DFT results

Crystal  Case  Theory  Total density-of-states effective mass at 300 K [m_0]  Effective DOS at 300 K [×10¹⁹ per cm³]  Calculated Seebeck coefficient S at 300 K and 1 × 10¹⁸ cm⁻³ [μV/K]  Calculated maximum power factor S²σ at T = 300 K [μW/(cm K²)]  Electronic dielectric constant  ε<sub>s</sub>
chalcopyrite CuAlS<sub>2</sub>  valence-band holes  PBEsol on HSE06 bands+SOC  1.2  3.2  480  9.5  5.60  7.5